CaNb4O8 (Cm); r2SCAN+rVV10; ΔH_f -2.92 eV per atom
Zr4GaC2 (P63/mmc), (10-11) surface; DFT-r2SCAN; surface energy σ 1.92 J/m2
Ca3CuAg2 (Pnma), (001) surface; r2SCAN+rVV10; surface energy σ 0.78 J/m2
double perovskite bismuth nickel manganese oxide (P2_1/c); DFT-r2SCAN; calculated direct gap E_g^dir 1.24 eV